First-principles data

At the DFT-PBE level, ZrCo$_3$B$_4$ (P6$_3$/m) shows a highest spin moment of any atom of 0.000 Bohr magnetons.
According to HSE06@PBE, a free-standing 2D crystal of tungsten telluride (WTe$_2$) (remark: doubtful: the step to a band edge, which was taken from another method's bands, may not hold here) has an ionization potential (IP) of 4.8 eV.
According to SevenNet-0 (machine-learned potential), Li$_3$Te$_4$TaO$_{12}$ (P1) ((001) plane strained biaxially by -1.5%) has an atomic volume of 15 Å³/atom.
At the DFT-PBEsol level, Sn$_2$TiSiO$_8$ (Cmm2) shows a static dielectric constant of 20.
At the DFT-PBEsol level, VMoN$_2$ (P-6m2) (at the lattice parameters of TiMoN$_2$) shows a D(E) averaged from about 0.2 eV below to about 0.2 eV above E$_F$ of 0.501 states/eV per atom and a ⟨v$_F$⟩ of 4.024 10⁵ m/s.
According to DFT-PBEsol, sphalerite-type cadmium(II) telluride (uniaxial [001] strain of +2.4%) has a crystallographic density D$_x$ of 5.859 g cm⁻³, a nearest-neighbor distance averaged over all atoms of 2.807 Å, a minimum first-shell distance around Te of 2.807 Å, a distance from Te to its farthest first-shell neighbor of 2.807 Å and a mean transverse normal strain of -0.951 %. Measurements on unstrained CdTe (F-43m) find a density of 5.86 g/cm³ (300 K).
According to PET-OMat-S (machine-learned potential), Ti$_2$NbCu$_3$ (P3m1) (remark: without LO-TO splitting) has a maximum zone-center phonon frequency (no LO-TO splitting) of 246 1/cm.
According to DFT-r2SCAN, ScMn$_6$Sn$_6$ (P6/mmm) has a net spin moment of 1.3 Bohr magnetons per atom.
At the DFT-PBEsol level, ThCr2Si2 (I4/mmm) (+1% biaxial strain in the (001) plane) shows a net spin moment of 0.0 Bohr magnetons per atom.
According to DFT-PBEsol, NaNiSe$_2$ (C2/c) ((001) plane strained biaxially by +1%) has a cell length a of 6.941 Å, a unit-cell edge length b of 9.965 Å, a length of lattice vector c of 5.256 Å, a crystallographic density D$_x$ of 4.763 g cm⁻³, a nearest-neighbor distance averaged over all atoms of 2.484 Å and a minimum first-shell distance around Ni of 2.279 Å.
According to EAM (force field), Ta$_3$Mo (P4/mmm) ((001) plane strained biaxially by -1.5%) has an energy relative to the unstrained structure of 5.884 meV atom⁻¹ and a mean in-plane stress σ$_∥$ (positive = tensile) of -3.602 GPa.
At the DFT-PBEsol level, Zr$_4$Ti$_3$N$_7$ (C2/m) ((001) plane strained biaxially by -2%) shows a D(E) averaged from about 0.4 eV below to about 0.4 eV above E$_F$ of 0.351 states/eV per atom, an energy relative to the unstrained structure of 14.89 meV atom⁻¹ and a mean in-plane stress σ$_∥$ (positive = tensile) of -11.05 GPa.
According to DFT (LDA), YCuCoP$_2$ (I-4m2) (uniaxial ε_[001] = -4.5%, ε$_⊥$ = 0) has a D(E) averaged from about 0.2 eV below to about 0.2 eV above E$_F$ of 0.334 states/eV per atom, an energy relative to the unstrained structure of 25.77 meV atom⁻¹ and a σ (uniaxial, tension positive) of -14.16 GPa.
At the DFT-PBEsol level, strontium chromium rhenium oxide (Sr$_2$CrReO$_6$) (Fm-3m) (remark: doubtful) shows an atomic volume of 12 Å³/atom.
According to rev-vdW-DF2, ordered CdSe$_{0.5}$S$_{0.5}$ (P4/mmm) has an atomic volume of 22 Å³/atom.
According to DFT-HSE06, wurtzite indium(III) nitride (P6$_3$mc) has a computed band gap E$_g$ of 0.7 eV. In the lab, it shows a band gap of 0.7 eV (wurtzite, 298 K, approximate).